DFT results

rev-vdW-DF2 run on Si-terminated hexagonal MoSi2(10-11) with adsorbed I2 (remark: some starts fell apart, so it may be short-lived) finished: shortest I–Si bond length between adsorbate and surface = 2.62 Å, adsorbate I–I bond length = 2.96 Å
rev-vdW-DF2 run on atomic I adsorbed on Si-terminated C54-TiSi2(111) precovered with 8.8 Br per nm², 1.36 nm² cell (remark: the surface itself rearranges; the layer has a lower arrangement that the search missed; the search may have missed a lower arrangement of the layer; may include a further rebuilding of the surface; the layer is metastable) finished: shortest I–Si bond length between adsorbate and surface = 2.52 Å
rev-vdW-DF2 run on SiClI3(ads) on IrSi(011) (b < a < c setting) with outermost Si layer (remark: some starts fell apart, so it may be short-lived) finished: shortest I–Si bond length between adsorbate and surface = 3.02 Å, shortest I–Ir bond length between adsorbate and surface = 2.92 Å, length of the Cl–Si bond in the adsorbed state = 2.06 Å, largest Si-I bond length inside the adsorbate = 2.54 Å